crystal, space group, system, functional, remark, result
tetragonal RhNiCu3Al5 intermetallic, P4mm, "biaxial ε∥ = +1%, (100) plane", PBEsol, doubtful, energy relative to the unstrained cell 1.220 meV/atom
MnFe5CoGe, P2/m, "+3% biaxial strain in the (100) plane, other dimensions held", HSE06, -, calculated band gap 0.0 eV
orthorhombic cobalt nickel zinc oxide CoNiZnO4, Imma, 5 GPa, HSE06, -, magnetic moment 0.1 μB per atom
RbKMoCl4Br2, C2, -1.2% uniaxial strain along [001], HISS, -, magnetic moment 0.2 μB per atom